NaLiSnO3 (C2, no. 5) by LDA (remark: doubtful: the cell and its end members may not have kept one structure) => E_mix (ref. Na2SnO3 and Li2SnO3, both C2/c) 38.58 meV/atom